DFT results

| crystal | symmetry | system | method | remark | result |
|---|---|---|---|---|---|
| Co2GeSi | R3 | Sb substituting for Ge (site 2 of 2), 1 in 8 | r2SCAN-L | doubtful: it includes the strain energy of another functional's geometry | energy of substitution 1.4 eV |
| Ni8Cu | I4/mmm, tetragonal | - | SOGGA | - | total magnetic moment per atom 0.5 μB per atom |